Calculations on Co4Fe3Si in I4/mmm, tetragonal with DFT-r2SCAN yield an average vacancy-set energy of 1.50 eV.